DFT results

Hf4Os2Al3In3 (P-6m2), (1,1) superlattice by MS0 -> ΔEf -0.27 eV atom⁻¹
YbNiPtAs2 (Cmme), (1,1) superlattice by HSE (remark: doubtful: it includes the strain energy of another functional's geometry) -> ΔEf -0.73 eV atom⁻¹
delta-VN by v2-sregTM -> density of states within about 0.4 eV of the Fermi energy 0.860 states/eV per atom
HfTaSi (Ima2) by HSE -> calculated VBM–CBM gap 0.00 eV
Mg3Cd3SeSTe4 (Cm), (2,2) superlattice by GGA-PBEsol -> calculated VBM–CBM gap 1.16 eV
Mg2Ga2S5, 2D form, 180°-twisted bilayer, S-on-S stacking by HSE06+D3 -> ionisation energy 6.09 eV
ZrTiSe2S2 (P21/m), 2 + 2 superlattice by LDA -> average volume per atom 20.6 Å³ per atom
KRbCu2C4 (P4/mmm), (2,2) superlattice by GGA-PBEsol -> ΔEf 0.37 eV atom⁻¹